Relaxed structures from a DFT study of these cases:
- an N vacancy with added F near the interface of Si3N4 on Si(001)
- an N vacancy near the interface of Si3N4 on Si(001)

They can include metastable forms and reference structures, such as a clean host or a free molecule. Learned potentials proposed many of the starting structures, and made any amorphous part.

A periodic cell (FH18N71Si163), relaxed in r2SCAN:
253
Lattice="11.5491 0 0 0 11.5491 0 0.5542 0.4135 28.1478" pbc="T T T"
N 6.872 3.53 0.03
Si 6.583 8.951 0.044
N 11.419 5.021 0.077
N 6.576 10.641 0.119
H 0.125 5.984 0.26
N 4.052 3.934 0.456
N 4.174 0.226 0.563
Si 9.735 0.459 0.797
Si 9.946 4.55 0.98
Si 9.74 8.469 0.968
Si 2.493 3.463 1.138
Si 5.652 3.801 1.215
Si 2.565 11.523 1.232
Si 2.823 7.73 1.322
Si 5.661 11.418 1.409
Si 5.22 7.837 1.541
Si 9.979 2.367 2.222
Si 2.135 5.668 2.339
Si 9.784 6.389 2.37
Si 5.893 5.812 2.507
Si 9.642 10.206 2.48
Si 5.999 1.921 2.579
Si 2.172 9.642 2.571
Si 2.275 1.809 2.699
Si 5.723 9.681 2.926
Si 8.042 2.165 3.726
Si 0.193 6.058 3.7
Si 0.21 2.149 3.791
Si 7.882 6.053 3.767
Si 0.107 9.888 3.766
Si 3.972 5.776 3.886
Si 7.832 9.852 3.949
Si 4.15 1.933 4.055
Si 3.846 9.739 4.217
Si 0.184 4.112 5.111
Si 7.93 4.084 5.116
Si 0.168 7.93 5.141
Si 0.166 0.226 5.197
Si 7.893 0.273 5.226
Si 7.854 7.89 5.239
Si 4.046 3.931 5.3
Si 3.949 7.705 5.317
Si 4.003 0.125 5.493
Si 9.827 4.064 6.518
Si 9.807 0.184 6.602
Si 2.062 4.035 6.564
Si 6.018 4.036 6.56
Si 5.929 7.842 6.598
Si 2.02 7.852 6.613
Si 9.807 7.863 6.553
Si 2.011 0.205 6.691
Si 6.009 0.189 6.685
Si 9.804 2.156 7.918
Si 9.805 5.954 7.938
Si 2.032 2.158 7.987
Si 5.969 2.151 7.98
Si 2.047 5.937 7.959
Si 5.959 5.936 7.959
Si 2.06 9.771 7.977
Si 5.963 9.759 7.975
Si 9.798 9.772 7.952
Si 3.999 2.16 9.297
Si 7.899 2.155 9.318
Si 11.703 5.938 9.338
Si 3.998 5.962 9.287
Si 7.876 5.953 9.313
Si 7.874 9.743 9.341
Si 4.009 9.779 9.309
Si 11.677 2.156 9.35
Si 11.706 9.75 9.353
Si 4.002 0.191 10.598
Si 7.875 0.187 10.603
Si 11.701 0.18 10.626
Si 3.982 4.076 10.683
Si 7.863 4.072 10.717
Si 11.701 4.068 10.743
Si 4 7.85 10.702
Si 7.857 7.823 10.742
Si 11.714 7.823 10.749
Si 5.934 0.228 11.925
Si 2.086 0.21 11.96
Si 5.894 4.092 12.046
Si 9.782 11.676 11.966
Si 2.093 4.084 12.101
Si 9.78 4.078 12.091
Si 2.104 7.836 12.127
Si 5.9 7.834 12.103
Si 9.781 7.787 12.108
Si 5.859 2.133 13.314
Si 9.783 2.065 13.264
Si 2.058 9.863 13.335
Si 5.959 9.875 13.282
Si 2.115 2.107 13.359
Si 9.778 9.761 13.352
Si 2.118 5.934 13.607
Si 5.86 5.92 13.565
Si 9.78 5.923 13.596
Si 7.831 2.031 14.525
Si 11.694 2.021 14.602
Si 4.03 10.034 14.581
Si 7.848 9.745 14.677
Si 11.687 9.782 14.713
Si 3.998 2.188 14.791
Si 7.789 5.857 14.926
Si 11.737 5.925 14.993
Si 4.002 5.929 15.121
Si 7.827 11.73 15.912
Si 4.088 8.229 15.978
Si 11.596 11.722 16.027
Si 3.985 0.288 16.147
Si 7.841 3.751 16.077
Si 11.672 3.79 16.107
Si 7.762 7.878 16.154
Si 11.808 7.982 16.246
Si 3.98 3.793 16.573
H 9.591 9.798 17.152
Si 9.641 0.658 17.309
Si 9.751 3.139 17.298
Si 9.727 8.311 17.336
Si 2.318 8.691 17.398
Si 6.018 11.73 17.393
Si 1.942 11.776 17.401
Si 5.886 8.551 17.45
Si 6.171 3.171 17.653
Si 1.772 3.295 17.722
N 6.062 10.149 18.171
N 2.039 10.242 18.27
N 1.576 1.63 18.481
N 6.301 1.568 18.48
N 2.748 7.432 18.544
N 5.625 7.4 18.731
N 9.765 3.988 18.903
N 6.649 4.355 18.921
N 1.313 4.523 18.934
H 6.425 6.813 18.937
H 11.561 7.175 18.893
H 6.808 10.091 18.878
N 4.005 5.081 19.417
Si 4.158 6.837 19.382
Si 1.328 7.34 19.532
N 11.019 9.992 19.517
Si 9.571 11.3 19.517
Si 9.833 8.741 19.64
Si 8.201 4.104 19.715
Si 11.309 4.238 19.758
Si 1.137 10.161 19.801
Si 0.713 1.347 20.041
Si 7.25 1.155 20.08
Si 5.403 4.362 20.102
N 8.643 9.941 20.131
Si 2.441 4.896 20.249
N 10.594 0.899 20.267
N 1.593 8.74 20.544
H 10.078 1.698 20.608
N 0.494 2.916 20.648
N 7.66 2.748 20.706
F 4.933 2.797 20.652
N 1.738 6.34 20.808
H 4.054 10.305 20.825
N 1.563 11.545 20.816
N 9.334 7.734 21.019
N 8.378 5.092 21.135
H 6.099 8.643 21.082
N 4.152 7.151 21.164
N 10.958 5.057 21.278
N 6.071 0.575 21.463
Si 2.573 7.738 21.506
N 5.739 5.002 21.643
Si 8.331 9.137 21.624
H 6.59 5.558 21.68
Si 9.628 6.153 21.709
N 3.08 4.372 21.785
N 6.599 9.161 21.806
N 4.02 10.422 21.841
Si 11.266 3.481 22.043
Si 8.3 3.619 22.034
Si 4.982 1.672 22.19
Si 4.275 5.692 22.189
Si 2.667 11.476 22.183
N 3.262 1.585 22.278
Si 5.728 10.566 22.288
N 9.787 2.787 22.379
H 11.603 8.731 22.442
Si 2.541 3.097 22.804
H 11.053 11.534 22.787
N 11.337 7.972 23.058
N 2.441 8.093 23.097
N 0.856 3.005 23.195
N 8.972 9.513 23.247
N 9.335 6.401 23.451
N 8.01 3.806 23.744
N 5.495 2.035 23.797
Si 9.85 8.075 23.842
N 2.14 10.859 23.783
N 10.92 11.504 23.799
N 8.26 0.932 23.853
Si 9.13 2.408 23.908
N 4.249 5.936 23.894
Si 1.142 7.438 23.925
N 6.075 10.829 24.001
N 1.393 5.79 24.071
H 4.475 7.937 24.195
Si 9.259 11.058 24.173
N 3.12 3.516 24.342
Si 2.703 9.26 24.3
Si 6.639 0.868 24.451
H 0.624 5.28 24.497
Si 8.427 5.323 24.506
Si 2.853 5.193 24.727
N 4.336 8.825 24.667
Si 12.015 2.737 24.826
Si 0.83 11.536 24.759
N 7.071 6.296 24.889
Si 5.519 5.643 25.01
N 10.309 2.507 25.067
Si 4.495 2.796 25.059
N 1.446 8.441 25.319
Si 5.589 9.762 25.282
N 1.325 1.482 25.519
N 10.134 8.393 25.563
N 5.265 4.136 25.777
N 11.979 4.085 25.876
N 8.838 10.832 25.854
N 9.146 4.875 26.032
N 11.924 10.715 26.137
N 6.606 1.008 26.185
N 3.955 1.722 26.291
Si 10.345 3.717 26.253
N 7.009 8.836 26.278
Si 11.699 9.037 26.259
Si 6.791 7.073 26.445
Si 8.85 9.219 26.356
N 2.84 5.326 26.465
N 4.774 10.572 26.513
N 5.212 6.517 26.56
Si 2.333 1.713 26.927
Si 5.062 0.627 26.994
H 4.072 10.027 26.997
Si 8.033 11.935 27.032
Si 1.44 4.571 27.144
Si 4.464 5.058 27.062
H 10.333 3.251 27.636
Si 8.604 5.077 27.694
N 7.812 6.579 27.69
Si 12.023 11.08 27.817
N 9.061 1.334 27.893
N 2.082 3.178 27.921
H 2.999 8.327 28.038
N 11.628 9.253 28.025
N 2.064 11.884 27.983
H 7.766 2.976 28.125
H 8.401 7.31 28.08
N 8.863 9 28.065

A periodic cell (FH18N71Si163, charge -2), relaxed in r2SCAN:
253
Lattice="11.5491 0 0 0 11.5491 0 0.5542 0.4135 28.1478" pbc="T T T"
N 6.852 3.511 0.028
Si 6.575 8.915 0.05
N 11.388 5.035 0.074
H 0.074 6.007 0.237
N 6.594 10.596 0.184
N 4.018 3.96 0.468
N 4.159 0.18 0.605
Si 9.729 0.441 0.812
Si 9.914 4.55 0.961
Si 9.725 8.447 0.973
Si 2.461 3.47 1.141
Si 5.625 3.789 1.204
Si 2.815 7.72 1.337
Si 2.545 11.508 1.257
Si 5.65 11.382 1.438
Si 5.211 7.818 1.556
Si 9.973 2.365 2.214
Si 2.113 5.662 2.35
Si 9.767 6.373 2.376
Si 5.879 5.791 2.512
Si 9.634 10.187 2.488
Si 5.985 1.907 2.571
Si 2.158 9.628 2.592
Si 2.267 1.811 2.703
Si 5.713 9.652 2.953
Si 8.033 2.16 3.716
Si 0.175 6.049 3.708
Si 0.2 2.148 3.791
Si 7.869 6.042 3.772
Si 0.094 9.873 3.779
Si 3.959 5.764 3.891
Si 7.826 9.837 3.96
Si 4.144 1.929 4.055
Si 3.834 9.724 4.235
Si 0.18 4.105 5.118
Si 7.927 4.072 5.118
Si 0.161 0.222 5.196
Si 7.89 0.268 5.223
Si 0.162 7.918 5.152
Si 7.85 7.877 5.248
Si 4.042 3.922 5.307
Si 3.943 7.689 5.328
Si 4 0.121 5.494
Si 9.824 4.058 6.521
Si 9.804 0.182 6.602
Si 2.06 4.028 6.57
Si 6.017 4.03 6.564
Si 2.016 7.839 6.622
Si 5.926 7.834 6.605
Si 9.804 7.856 6.562
Si 2.009 0.202 6.69
Si 6.009 0.187 6.684
Si 9.808 2.152 7.922
Si 9.809 5.947 7.944
Si 5.973 2.147 7.984
Si 2.037 2.151 7.992
Si 2.052 5.928 7.967
Si 5.964 5.929 7.965
Si 2.065 9.767 7.974
Si 5.967 9.757 7.974
Si 9.8 9.772 7.952
Si 4.006 2.156 9.302
Si 7.905 2.155 9.322
Si 11.71 5.933 9.34
Si 4.005 5.957 9.293
Si 7.883 5.951 9.319
Si 7.879 9.744 9.34
Si 4.014 9.777 9.308
Si 11.713 9.75 9.347
Si 11.685 2.154 9.353
Si 4.014 0.187 10.602
Si 7.886 0.187 10.606
Si 11.717 0.177 10.625
Si 3.997 4.073 10.69
Si 7.877 4.07 10.723
Si 11.718 4.066 10.747
Si 7.867 7.825 10.742
Si 11.727 7.825 10.739
Si 4.011 7.851 10.701
Si 5.947 0.229 11.929
Si 2.1 0.214 11.965
Si 9.8 11.674 11.961
Si 2.11 4.087 12.107
Si 5.912 4.092 12.053
Si 9.8 4.078 12.092
Si 2.113 7.841 12.122
Si 5.911 7.837 12.105
Si 9.8 7.791 12.098
Si 5.878 2.133 13.32
Si 9.814 2.061 13.257
Si 9.797 9.761 13.348
Si 2.074 9.864 13.335
Si 5.971 9.877 13.284
Si 2.149 2.111 13.367
Si 2.142 5.948 13.605
Si 5.878 5.926 13.567
Si 9.806 5.934 13.585
Si 7.865 2.034 14.512
Si 11.724 2.028 14.599
Si 4.041 10.05 14.584
Si 7.868 9.742 14.672
Si 11.705 9.787 14.715
Si 4.025 2.219 14.807
Si 7.821 5.86 14.908
Si 11.76 5.93 14.989
Si 4.02 5.941 15.127
Si 7.85 11.729 15.899
Si 7.866 3.761 16.043
Si 4.126 8.247 15.978
Si 11.641 11.729 16.029
Si 4.021 0.306 16.144
Si 11.702 3.796 16.103
Si 7.774 7.875 16.148
Si 11.841 7.986 16.247
Si 4.011 3.832 16.602
H 9.617 9.788 17.139
Si 9.673 0.686 17.278
Si 9.777 3.163 17.289
Si 9.743 8.3 17.319
Si 2.36 8.698 17.403
Si 1.996 11.799 17.409
Si 6.058 11.766 17.388
Si 5.916 8.568 17.471
Si 6.205 3.268 17.638
Si 1.796 3.314 17.728
N 6.104 10.174 18.162
N 2.105 10.257 18.264
N 6.43 1.633 18.355
N 1.588 1.647 18.469
N 2.769 7.455 18.551
H 6.355 6.639 18.72
N 5.661 7.391 18.721
N 6.745 4.549 18.768
N 9.787 3.986 18.884
N 1.309 4.527 18.932
H 11.591 7.209 18.922
H 6.797 10.142 18.918
N 3.992 5.104 19.364
Si 4.194 6.822 19.387
Si 9.918 11.15 19.394
N 11.141 9.89 19.452
Si 8.172 4.13 19.646
Si 1.365 7.354 19.557
Si 9.834 8.713 19.631
F 4.439 1.064 19.701
Si 11.31 4.242 19.755
Si 1.257 10.158 19.81
Si 0.768 1.364 20.046
Si 5.386 4.155 19.963
Si 5.908 1.841 20.134
N 8.753 10.067 20.118
N 10.653 0.86 20.226
Si 2.469 4.896 20.224
H 10.035 1.644 20.408
N 7.536 2.764 20.591
N 0.474 2.917 20.647
N 1.661 8.743 20.573
N 1.762 6.337 20.817
H 4.058 10.34 20.85
N 1.587 11.548 20.82
N 9.319 7.774 21.009
N 8.374 5.1 21.085
H 6.121 8.676 21.087
N 4.196 7.121 21.173
N 10.945 5.063 21.273
N 5.744 4.922 21.521
H 6.533 5.562 21.451
Si 2.632 7.715 21.528
N 6.051 0.641 21.614
Si 8.348 9.231 21.605
Si 9.593 6.149 21.681
N 3.077 4.32 21.752
N 6.63 9.25 21.758
Si 8.165 3.61 21.95
N 4.008 10.382 21.872
Si 11.201 3.462 22.028
Si 4.32 5.597 22.13
Si 2.698 11.485 22.218
Si 4.997 1.877 22.309
N 9.696 2.773 22.306
Si 5.717 10.642 22.289
N 3.219 1.557 22.409
H 11.615 8.737 22.448
Si 2.516 3.067 22.807
H 11.039 11.543 22.819
N 11.329 7.978 23.055
N 2.443 8.063 23.117
N 0.807 3.015 23.189
N 8.981 9.548 23.245
N 9.299 6.424 23.425
N 7.959 3.827 23.697
Si 9.834 8.089 23.821
N 2.121 10.826 23.813
N 10.908 11.515 23.831
N 8.23 0.94 23.924
Si 9.07 2.43 23.855
N 4.249 5.88 23.853
Si 1.127 7.418 23.918
N 5.453 1.988 23.999
N 6.072 10.806 24.037
N 1.376 5.772 24.054
H 4.475 7.944 24.182
Si 9.242 11.083 24.204
Si 2.686 9.236 24.312
N 3.074 3.5 24.37
Si 6.604 0.845 24.521
H 0.606 5.25 24.456
Si 8.384 5.332 24.461
Si 2.839 5.178 24.705
N 4.314 8.8 24.703
Si 11.983 2.736 24.814
Si 0.826 11.527 24.775
N 7.034 6.297 24.888
N 10.268 2.542 25.01
Si 5.486 5.628 25.002
Si 4.447 2.786 25.13
N 1.422 8.408 25.328
Si 5.558 9.761 25.294
N 1.278 1.484 25.552
N 10.115 8.383 25.557
N 5.215 4.149 25.821
N 11.941 4.081 25.882
N 8.837 10.82 25.893
N 9.103 4.89 26.002
Si 10.297 3.726 26.209
N 11.923 10.693 26.153
N 6.587 0.958 26.269
N 6.994 8.828 26.305
Si 11.682 9.016 26.255
N 3.911 1.732 26.387
Si 6.758 7.066 26.439
Si 8.837 9.202 26.362
N 2.8 5.34 26.461
N 4.743 10.552 26.546
N 5.173 6.537 26.553
Si 5.025 0.609 27.029
Si 2.283 1.717 26.964
H 4.016 10.011 26.994
Si 1.404 4.583 27.134
Si 4.42 5.089 27.067
Si 8.017 11.904 27.078
H 10.236 3.244 27.59
Si 8.571 5.065 27.666
N 7.762 6.557 27.697
Si 12.003 11.054 27.829
N 9.043 1.316 27.932
N 2.029 3.196 27.945
N 11.612 9.227 28.032
N 2.028 11.882 28.022
H 7.745 2.956 28.126
H 8.369 7.282 28.071
H 2.985 8.32 28.056
N 8.855 8.956 28.072

A periodic cell (FH18N71Si163, charge -1, net moment 1 μB), relaxed in r2SCAN:
253
Lattice="11.5491 0 0 0 11.5491 0 0.5542 0.4135 28.1478" pbc="T T T"
N 6.846 3.513 0.028
N 11.379 5.04 0.082
Si 6.574 8.918 0.055
H 0.064 6.012 0.244
N 6.592 10.598 0.188
N 4.014 3.971 0.478
N 4.157 0.173 0.614
Si 9.73 0.441 0.818
Si 9.906 4.551 0.968
Si 9.724 8.446 0.973
Si 2.457 3.475 1.151
Si 5.623 3.792 1.209
Si 2.811 7.721 1.339
Si 2.541 11.507 1.265
Si 5.65 11.381 1.446
Si 5.207 7.819 1.558
Si 9.972 2.365 2.218
Si 2.109 5.664 2.354
Si 9.762 6.374 2.379
Si 5.877 5.793 2.515
Si 9.632 10.184 2.489
Si 5.985 1.908 2.574
Si 2.156 9.626 2.597
Si 2.266 1.811 2.708
Si 5.714 9.65 2.958
Si 8.032 2.159 3.719
Si 0.172 6.05 3.71
Si 0.199 2.148 3.793
Si 7.866 6.043 3.776
Si 0.092 9.872 3.781
Si 3.957 5.764 3.892
Si 7.826 9.836 3.964
Si 4.144 1.928 4.058
Si 3.834 9.724 4.237
Si 0.179 4.105 5.118
Si 7.926 4.072 5.118
Si 0.16 0.221 5.196
Si 7.89 0.267 5.224
Si 0.159 7.918 5.152
Si 4.043 3.922 5.306
Si 3.943 7.689 5.327
Si 7.85 7.876 5.25
Si 4.001 0.12 5.496
Si 9.823 4.057 6.52
Si 9.804 0.18 6.601
Si 2.06 4.028 6.567
Si 6.018 4.029 6.563
Si 2.016 7.84 6.618
Si 5.926 7.834 6.604
Si 9.804 7.854 6.562
Si 2.009 0.202 6.689
Si 6.01 0.185 6.685
Si 9.809 2.15 7.92
Si 9.809 5.945 7.942
Si 5.975 2.146 7.982
Si 2.036 2.152 7.988
Si 2.053 5.928 7.962
Si 5.966 5.928 7.963
Si 2.067 9.766 7.97
Si 5.969 9.755 7.974
Si 9.802 9.769 7.951
Si 4.006 2.156 9.297
Si 7.907 2.152 9.319
Si 11.685 2.153 9.35
Si 7.885 5.949 9.316
Si 11.711 5.932 9.336
Si 4.006 5.957 9.287
Si 7.881 9.741 9.338
Si 11.717 9.748 9.343
Si 4.016 9.777 9.303
Si 4.015 0.186 10.595
Si 7.889 0.184 10.602
Si 11.719 0.175 10.619
Si 3.998 4.073 10.682
Si 7.88 4.068 10.717
Si 11.718 4.065 10.741
Si 4.013 7.85 10.695
Si 7.871 7.823 10.739
Si 11.732 7.823 10.735
Si 5.948 0.226 11.921
Si 2.101 0.21 11.957
Si 5.914 4.091 12.043
Si 9.803 11.671 11.956
Si 2.111 4.086 12.098
Si 9.802 4.078 12.087
Si 2.117 7.837 12.116
Si 5.915 7.836 12.097
Si 9.806 7.793 12.092
Si 9.819 2.059 13.248
Si 5.881 2.131 13.309
Si 9.803 9.76 13.347
Si 2.074 9.859 13.327
Si 5.973 9.875 13.277
Si 2.146 2.109 13.352
Si 2.145 5.942 13.6
Si 5.882 5.924 13.556
Si 9.816 5.936 13.576
Si 7.869 2.03 14.499
Si 11.728 2.025 14.593
Si 4.042 10.039 14.574
Si 7.87 9.743 14.666
Si 11.71 9.782 14.713
Si 4.023 2.21 14.788
Si 7.829 5.875 14.891
Si 11.765 5.929 14.985
Si 4.027 5.939 15.115
Si 7.86 11.73 15.891
Si 7.902 3.776 16.011
Si 4.129 8.239 15.975
Si 11.651 11.727 16.022
Si 4.017 0.297 16.126
Si 11.708 3.794 16.097
Si 7.777 7.88 16.146
Si 11.847 7.981 16.247
Si 4.008 3.829 16.568
H 9.623 9.787 17.137
Si 9.684 0.68 17.269
Si 9.784 3.156 17.284
Si 9.749 8.298 17.314
Si 2.37 8.681 17.405
Si 2.003 11.791 17.408
Si 6.049 11.761 17.357
Si 5.916 8.563 17.469
Si 6.229 3.285 17.563
Si 1.8 3.31 17.724
N 6.11 10.177 18.151
N 6.403 1.657 18.313
N 2.115 10.248 18.262
N 1.601 1.644 18.469
N 2.78 7.425 18.547
N 5.66 7.383 18.721
N 6.695 4.474 18.801
H 6.383 6.665 18.763
N 9.777 3.974 18.883
N 1.309 4.52 18.93
H 11.596 7.197 18.917
H 6.836 10.148 18.878
N 4.002 5.061 19.388
Si 4.2 6.791 19.388
Si 9.933 11.146 19.385
N 11.15 9.883 19.451
Si 8.164 4.094 19.65
Si 1.372 7.336 19.551
Si 9.836 8.708 19.625
F 4.474 1.008 19.685
Si 11.306 4.239 19.755
Si 1.266 10.149 19.806
Si 0.774 1.364 20.043
Si 5.377 4.121 20.031
Si 5.94 1.801 20.086
N 8.761 10.07 20.106
N 10.662 0.859 20.217
Si 2.464 4.877 20.235
H 10.041 1.64 20.4
N 7.552 2.724 20.597
N 1.676 8.731 20.56
N 0.479 2.917 20.651
N 1.762 6.323 20.818
H 4.061 10.364 20.845
N 1.592 11.545 20.816
N 9.302 7.772 21.002
H 6.134 8.783 21.019
N 8.362 5.078 21.08
N 4.198 7.101 21.174
N 10.933 5.059 21.27
H 6.546 5.51 21.509
Si 2.633 7.702 21.525
N 6.015 0.725 21.625
N 5.739 4.891 21.573
Si 8.354 9.247 21.599
Si 9.577 6.145 21.677
N 6.632 9.32 21.728
N 3.077 4.314 21.768
N 4.016 10.412 21.867
Si 11.201 3.462 22.031
Si 8.181 3.587 21.954
Si 4.314 5.597 22.152
Si 2.686 11.486 22.217
N 9.705 2.759 22.314
Si 5.712 10.681 22.293
N 3.208 1.571 22.411
Si 4.951 1.868 22.384
H 11.606 8.742 22.448
Si 2.499 3.083 22.831
H 11.036 11.547 22.822
N 11.322 7.976 23.047
N 2.44 8.069 23.108
N 0.8 3.02 23.2
N 8.977 9.552 23.241
N 9.287 6.423 23.42
N 7.964 3.821 23.696
Si 9.829 8.087 23.819
N 2.117 10.835 23.807
N 10.905 11.519 23.832
N 8.227 0.945 23.926
Si 9.077 2.429 23.867
N 4.237 5.889 23.869
Si 1.123 7.424 23.913
N 5.448 2.005 24.029
N 6.066 10.831 24.034
N 1.37 5.778 24.059
H 4.476 7.953 24.175
Si 9.241 11.085 24.208
Si 2.683 9.242 24.307
N 3.067 3.508 24.389
Si 6.611 0.859 24.544
H 0.598 5.261 24.468
Si 8.378 5.331 24.464
Si 2.829 5.19 24.724
N 4.316 8.814 24.687
Si 11.979 2.74 24.828
Si 0.822 11.532 24.78
N 7.027 6.297 24.889
N 10.267 2.541 25.025
Si 5.478 5.638 25.015
Si 4.436 2.802 25.165
N 1.42 8.417 25.319
Si 5.558 9.77 25.29
N 1.28 1.487 25.556
N 10.111 8.387 25.552
N 5.209 4.162 25.839
N 11.939 4.088 25.889
N 8.833 10.824 25.894
N 9.098 4.892 26.003
Si 10.295 3.733 26.22
N 11.921 10.697 26.155
N 6.587 0.967 26.282
N 6.992 8.835 26.298
Si 11.68 9.019 26.254
N 3.907 1.737 26.406
Si 6.755 7.074 26.44
Si 8.834 9.204 26.362
N 2.792 5.353 26.476
N 4.74 10.56 26.539
N 5.167 6.553 26.558
Si 5.023 0.61 27.043
Si 2.277 1.719 26.978
H 4.019 10.013 26.991
Si 1.397 4.588 27.148
Si 4.414 5.108 27.084
Si 8.018 11.906 27.088
H 10.236 3.249 27.599
Si 8.564 5.068 27.669
N 7.759 6.562 27.696
Si 12 11.053 27.833
N 9.044 1.319 27.938
N 2.025 3.2 27.953
N 11.61 9.226 28.03
N 2.025 11.881 28.029
H 7.74 2.959 28.128
H 8.366 7.285 28.074
H 2.982 8.322 28.057
N 8.853 8.958 28.071
